First-principles data

| Compound | Space group | Case | Theory | Result |
|---|---|---|---|---|
| niobium monosulfide (NbS) | P3m1, No. 156 | Ni_Nb, on 1 of 18 sublattice sites | HSE06 | N(E) within ~0.4 eV of E_F 0.439 states/eV per atom |
| Fe₂Sr₂OSe₂F₂ | I4/mmm, No. 139 | - | PBEsol | N(E) within ~0.4 eV of E_F 0.434 states/eV per atom; spin polarisation near the Fermi level -35.89 %; maximum local spin moment 3.196 Bohr magnetons |
| Zr₃GeSi | C2/m, No. 12 | V_Zr⁰ (next to 2 Ge and 4 Si), supercell of 30 atoms | LDA | N(E) within ~0.4 eV of E_F 0.737 states/eV per atom |
| Au₆La₅Sr | C2/m, No. 12 | Ga_Au (next to 6 Au, 6 La and 2 Sr), on 1 of 18 sublattice sites | PBEsol | N(E) within ~0.4 eV of E_F 0.810 states/eV per atom |
| Ga₂Pd₈Ge | Immm, No. 71 | - | HSE06 | N(E) within ~0.4 eV of E_F 0.288 states/eV per atom |
| Y8BTe4Se3 | R-3m | I substituting for Te (site 1 of 2), 1 in 8 | vdW-DF3-opt2 | N(E) within ~0.4 eV of E_F 0.395 states/eV per atom |
| Zn₃La₂Ge | Pmm2, No. 25 | Ag_Zn (next to 2 Ge and 1 Zn), on 1 of 12 sublattice sites | HSEsol | N(E) within ~0.4 eV of E_F 0.618 states/eV per atom |
| AlPt₂TiSr | I-4m2, No. 119 | Ge_Al, on 1 of 5 sublattice sites | PBEsol | N(E) within ~0.4 eV of E_F 0.851 states/eV per atom |